Calculated properties

InMe3 adsorbed on bare α-Al2O3(0001), coverage 0.73 per nm², intact / ωB97M-V//r2SCAN+rVV10 (remark: not checked against measurements; at best metastable, as a reacted form is lower in r2SCAN+rVV10) / adsorption energy (negative if bound) -1.05 eV
the gas-phase dissociative ionization e⁻ + AlHMeCl → AlHMe⁺ + Cl + 2 e⁻ / r2SCAN-D4//ωB97X-D3(BJ) (remark: not checked against measurements) / 0 K thermochemical limit for the reaction 11.87 eV
β-Si3N4(0001) with 6.0 NH2 and 6.0 NH per nm², C atom (in C5H13O2Si; bonded to 3 H and C) of the adsorbed product of the step N-H* + Si(nPr)(OMe)3 → N-Si(nPr)(OMe)2* + MeOH, coverage 0.67 per nm² / HSE06 ΔSCF on r2SCAN+rVV10 geometries (remark: its lab check passed, but had no case like this; the product may have lower forms) / C 1s XPS peak position on a binding-energy scale zeroed at the adsorbate-free surface's vacuum level and calibrated with one measured line 289.41 eV
gaseous CoMe(CO)2⁻, doublet, anion of: dicarbonyl(methyl)cobalt / ωB97X-D3(BJ) / min. Hirshfeld spin pop., single carbonyl ligand -0.20 / highest Hirshfeld spin population among the CO ligands -0.17
amorphous multicomponent oxide with In, Ga and Zn cations in a mole ratio of 5:1:6, O atom (neighbours Ga at 1.89 Å (which has 4 O), Zn at 2.04 Å (4 O), In at 2.13 Å (6 O), In at 2.44 Å (6 O)), quenched structure 1, no defects / LAK ΔSCF on r2SCAN geometries (remark: not checked against measurements; a learned potential made the glass) / O 1s BE shift vs. mean O BE of the defect-free film 0.50 eV
CaAg2Ge2 (I4/mmm) / r2SCAN (remark: not checked against measurements) / PDOS_Ca-s(EF)/ΣPDOS(EF) 1 % / Ca-p fraction of the projected DOS at the Fermi energy 1 % / Ca d-orbital share of the PDOS at EF 7 % / PDOS_Ag-s(EF)/ΣPDOS(EF) 4 % / Ag-p fraction of the projected DOS at the Fermi energy 5 % / Ag d-orbital share of the PDOS at EF 12 %
amorphous GaZnO_x (Ga/Zn = 1/5), Zn atom (neighbours O at 1.88, 1.91 and 1.96 Å; nearest metal Zn at 2.99 Å; 2.03 Å from the defect) at an O vacancy (charge +1; the missing O was bonded to 1 Ga and 2 Zn; nearest metals Ga at 1.7 Å, Zn at 1.9 Å, Zn at 2.0 Å, Ga at 3.1 Å and Zn at 3.2 Å) / LAK on r2SCAN geometries (remark: a learned potential made the glass; this form is never the stable one in HSE06) / s-channel spin population in the atom's projector augmented-wave sphere 0.001 electrons / atomic p spin population (PAW sphere) 0.014 electrons / local d spin magnetization in the PAW sphere 0.016 electrons
MoP2 (No. 36), crystal structure from r2SCAN, cell edges a, c, b in order of increasing length / r2SCAN / average Fermi velocity 4.32 ×10⁵ m/s
hcp Ru, substitutional sulfur atom / RPBE (remark: the same calculation in PBEsol missed its lab check) / P_min, lowest principal value of the elastic dipole tensor Pij (P > 0 for expansion) 1.9 eV / intermediate eigenvalue of the elastic dipole tensor (positive for lattice expansion) 1.9 eV / largest principal value of the elastic dipole tensor (positive for lattice expansion) 6.9 eV
Si dangling bond back-bonded to three Si atoms near the interface of a Si(001)/SiO2/Al-doped HfO2 stack, 0.7 Å inside the Si from interface 4, where its bottom (001) surface meets SiO2 / TASK (remark: one site in one model; the same calculation in HSE06 failed its lab check) / effective correlation energy U_eff at charge state 0 1.03 eV
gaseous Al(nPr), name: propylaluminium / ωB97M-V//ωB97X-D3(BJ) (remark: not checked against measurements) / AIE 7.29 eV
atomic H on the ferromagnetic Ni(111) surface, 2.1 H atoms/nm², most stable site / RPBE on rescaled rev-vdW-DF2 geometries (remark: the same calculation in rev-vdW-DF2 missed its lab check on pure metals) / ΔE_ads for ½ H2(g) + * → H* (negative if exothermic) -0.38 eV
ZnEt2 adsorbed on α-cristobalite SiO2(101) with 2.4 OSiMe3 and 2.4 OH per nm², not dissociated, surface concentration 0.61E14 cm-2 / r2SCAN+rVV10 (remark: distant slab atoms move, so it may depend on the cell's size; one of several forms of this termination) / total Bader charge summed over the adsorbate atoms, net of nuclear charge 0.02 e / ΔE_vac on adsorption 0.15 eV
a-InGaZnO4 at a low density of 5.53 g/cm³, In atom (bonded to 5 O; 3.71 Å from the defect) at an O vacancy holding two H (charge +2; as one H on metal and a hydroxyl; the missing O was bonded to 4 In; nearest metals In at 2.3 Å, In at 2.3 Å, In at 2.3 Å, In at 2.6 Å and Ga at 3.6 Å) / HSE06 on r2SCAN geometries (remark: such values missed their lab check, which had only other elements; a learned potential made the glass) / indium-115 quadrupolar coupling C_Q 238 MHz
amorphous multicomponent oxide with In, Ga and Zn cations in a mole ratio of 2:2:1, Ga atom (bonded to 4 O at 1.80 to 1.86 Å) (the lower in coupling of 2 such), quenched structure 2, no defects / LAK on r2SCAN geometries (remark: such values missed their lab check; a learned potential made the glass; the sign means little, as η is near 1) / ⁷¹Ga quadrupole coupling constant (C_Q) -13.9 MHz
aqueous cleavage of the Zn-O bond of Zn(OH)(H2O)2-OZn(OH)(H2O)2 (a cluster model of an oxide of In, Ga, Zn or Sn, such as IGZO or ITO) by water (helped by NH3), 3 additional explicit water molecules, 1 M etchant, hydrolysis / r2SCAN-D4/SMD//B3LYP-D4 (remark: this method missed its lab check; the change with temperature is unreliable; the metal has fewer neighbors than in many solids, so may react far more easily than its film; the metal may hold too few waters; ωB97M-V's barriers on metals are below measured ones; forms with a further bridge, which can be much lower, were left out) / log₁₀(k_TST/s⁻¹) per bond (80 °C, [etchant] = 1 M) 3.6
Pt on Mo's site beside an adatom of H in free-standing monolayer 2H-MoS2 / r2SCAN+rVV10 / preferred charge state when the Fermi level lies at the middle of the band gap 0.00 e
wurtzite AlN with 16.7% Zn and 16.7% Zr on the cation sublattice, (0001)-oriented film at +3% biaxial strain, single Al32Zn8Zr8N48 special quasirandom structure / r2SCAN+rVV10 (remark: not checked against measurements) / ε11^S (static, ⊥ c) 10.68 / c-axis static dielectric constant, strain-clamped 15.68
tetragonal YSi2, r2SCAN lattice parameters and atomic positions / r2SCAN + spin-orbit coupling / average Fermi velocity 7.84 ×10⁵ m/s
hydroxylated monoclinic ZrO2(-111), with 4.5 bridging OH per nm², reaction [C4H9S]* + Hf(NMe2)4 → NMe2* + [C4H9S]Hf(NMe2)3 (Hf(NMe2)4 = tetrakis(dimethylamido)hafnium) at a full inhibitor layer of butanethiol (bound by BuSH + OH* → C4H9S* + H2O; 3.0 per nm²), less one molecule per cell,, 1.33 nm² cell / optB88-vdW//r2SCAN+rVV10 (remark: not checked against measurements) / reaction energy including product desorption, relative to the separated reactants 0.82 eV
HfO2 (P21/c), baddeleyite structure, axes a < b < c, β = 100°, in biaxial tension in (010), equal strains in the plane, free along its normal / r2SCAN (remark: past the first instability in r2SCAN) / change in volume when biaxially strained by 5% 5.7 % / change in volume when biaxially strained by 6% 6.9 % / change in volume when biaxially strained by 7% 7.9 % / change in volume when biaxially strained by 8% 8.7 %
gas-phase reaction cyclo[C(CH2CH3)CH2CH2CH2CH2CH] → cyclo[C(CH2)CH2CH2CH2CH2CH] + CH3 / ωB97M(2)//PBE0-D3(BJ) / ΔHr(T = 298 K) 323.1 kJ mol⁻¹
NiCl2(10-14), reaction Ni* + 2 Cl* + 2 PF3(g) → Ni vacancy + NiCl2(PF3)2(g) at a top Ni atom (originally bonded to 5 Cl), 1.44 nm² cell / ωB97M-V//r2SCAN+rVV10 (remark: not checked against measurements) / overall reaction energy per atom removed 2.25 eV
aqueous-phase oxidation of the Ge-H bond in the Ge(GeH3)3-H cluster model of Ge by the HO2⁻ anion, concerted oxidation with 3 additional explicit waters, etchant concentration 1 mol L⁻¹ / ωB97M-V/SMD//B3LYP-D4 (remark: this method missed its lab check; probably too high, as this functional overestimates saddles with a long O-O bond) / ΔG‡ relative to separated reactants (Ge-O and H-O forming, Ge-H and O-O breaking, 25 °C) 127.7 kJ mol⁻¹